According to r2SCAN with the coupling to phonons, BaLa2Sc2Ru2As2O5 (I4/mmm, #139) has a Sommerfeld coefficient γ in r2SCAN of 17.17 mJ/(mol K²).